We ran DFT (r2SCAN) on B on Ga's site in GaAl3P4 (P-43m) (an ordered alloy) and found that its nearest-neighbor B-P distance (charge state 0) is 2.07 Å and its B dopant offset from the lattice site at q = 0 is 0.01 Å.